r²SCAN with the coupling to phonons predicts that Nb4GaC3 (niobium gallium carbide) [P63/mmc, #194] has a r2SCAN electronic specific heat coefficient γ, including any spin-orbit correction of 7.55 mJ/(mol K²). Eliashberg theory (on r²SCAN's linear response, with PBEsol's spin-orbit correction) gives ZrIrAl5 intermetallic [P4/mmm, #123] a r2SCAN electronic specific heat coefficient γ, including any spin-orbit correction of 7.43 mJ/(mol K²), an anisotropic Migdal–Eliashberg critical temperature T_c (r²SCAN, SOC-corrected where applicable) of 0.4 K, an electron-phonon coupling strength of 0.38, a superconducting transition temperature from isotropic Eliashberg theory of 0.3 K, a λ_L (clean limit) of 45 nm and a ξ_0 (clean limit, r2SCAN + any SOC correction) of 2655 nm.